Computed values

alpha-aluminum oxide, Ga–Hf complex (Ga_Al–Hf_Al), charge 0, spin 1/2, about C3 symmetry, nucleus: Ga with 3 O at 1.87 Å, part of the defect and with the most spin
functional: DFT-HSE06
remark: this charge is never the stable one; the isotropic part lacks core polarization
⁶⁹Ga principal hyperfine coupling constant (smallest in magnitude): 3780 MHz
⁶⁹Ga principal hyperfine coupling constant (second largest in magnitude): 3780 MHz
⁶⁹Ga A-tensor eigenvalue of largest magnitude: 4002 MHz

hydroxylated m-ZrO2(-111) slab with 4.5 bridge-bonded OH per nm² of surface, surface Zr atom (bonded to 6 O; 1.8 Å below the adsorbate-free surface's top heavy atom) beside reacted Hf(NEt2)4 (turned into C16H41HfN4 (with H from the slab, on O)), adsorbate coverage of 0.56 per nm²
functional: HSE06 ΔSCF on r2SCAN+rVV10 geometries
remark: its lab check passed, but had no case like this; other products may be lower; less sure for a transition metal in a compound
Zr 3d5/2 chemical shift referenced to the substrate's own Zr 3d5/2 line: 0.09 eV